TPSS gives NbNiCd (space group F-43m) a formation enthalpy of 0.33 eV atom⁻¹.
MS1 gives BiAs3S6 (space group P21/m) (remark: doubtful: it includes the strain energy of another functional's geometry) a formation enthalpy of -0.11 eV atom⁻¹.